WC-type MoN [P-6m2, hexagonal] by r2SCAN+rVV10 (remark: doubtful: it includes the strain energy of another functional's geometry) -> relative energy E_rel vs. the NiAs-type polymorph 76.85 meV per atom
TcN (technetium nitride) [Pm-3m, cubic] by PET-MAD-S 1.6 (machine-learned potential) -> relative energy E_rel vs. the NiAs-type polymorph -116.5 meV per atom